Computed values

1. Na2BrI [R-3m]: SevenNet-l3i5 (machine-learned potential) incompressibility 17 GPa
2. monoclinic Ag$_2$BiGaSe$_4$ [C2/m]: PET-OMat-S (machine-learned potential) incompressibility 59 GPa
3. rhombohedral Hf$_4$TiC$_5$ [R$\bar{3}$m]: PET-OMat-S (machine-learned potential) incompressibility 232 GPa
4. rhombohedral In$_4$GaP$_5$ [R$\bar{3}$m]: MACE-MPA-0 (machine-learned potential) incompressibility 83 GPa
5. trigonal Sn$_3$Ge$_2$Si$_7$ [P3m1]: PET-OMat-S (machine-learned potential) incompressibility 63 GPa
6. Sc2IrAgAl4 [Amm2, no. 38]: MACE-MPA-0 (machine-learned potential) incompressibility 106 GPa
7. CuAlF4 [P-43m]: SevenNet-l3i5 (machine-learned potential) (remark: doubtful: the cell is unstable against strain in DFT) incompressibility 56 GPa
8. trigonal GaSc$_3$N$_3$As [P3m1]: SevenNet-l3i5 (machine-learned potential) (remark: doubtful: it relaxed to a cell whose proportions differ from the given one's by over 8%) incompressibility 111 GPa
9. CdBe3S3Se [Pmm2]: PBEsol incompressibility 82 GPa
10. IrSF [P3m1]: LDA (remark: doubtful: it relaxed to a cell whose proportions differ from the given one's by over 8%) incompressibility 86 GPa
11. monoclinic MnGeI$_4$ [C2/m]: rVV10 incompressibility 20 GPa
12. Sc6AsN5 [P31m]: SevenNet-l3i5 (machine-learned potential) incompressibility 110 GPa
13. monoclinic Mo$_3$Si$_5$Ge [C2]: PET-MAD-S 1.6 (machine-learned potential) incompressibility 178 GPa
14. monoclinic CrRuFe$_2$P$_4$ [Pm]: MACE-MPA-0 (machine-learned potential) incompressibility 185 GPa
15. monoclinic La$_4$SbP$_2$Te [P2/m], lattice fixed to that of La$_4$SbP$_2$Se: HSE06 incompressibility 80 GPa
16. orthorhombic Ga$_6$P$_4$SbAs [C222]: PET-OMAD-S (machine-learned potential) incompressibility 71 GPa
17. orthorhombic SrCa$_3$Ir$_2$Ag$_2$N$_2$ [Fmmm]: HSE06 incompressibility 80 GPa
18. trigonal Bi$_4$As$_2$Te$_3$ [P$\bar{3}$m1]: SevenNet-l3i5+D3(BJ) (machine-learned potential) incompressibility 46 GPa
19. monoclinic Li$_4$Sn$_2$S$_5$O [Cm]: SevenNet-0 (machine-learned potential) incompressibility 31 GPa
20. CrRh2 [I4/mmm]: MACE-MPA-0 (machine-learned potential) incompressibility 209 GPa
21. orthorhombic Zn$_7$Cu [Fmmm]: MACE-MPA-0 (machine-learned potential) incompressibility 71 GPa
22. rhombohedral CaCu$_2$Ga [R$\bar{3}$m], lattice fixed to that of CaCu$_2$Al: HSE06 incompressibility 53 GPa
23. hexagonal TaWS$_4$ [P$\bar{6}$m2]: rev-vdW-DF2 incompressibility 63 GPa
24. rhombohedral Lu$_2$C [R$\bar{3}$m]: HSE06 incompressibility 79 GPa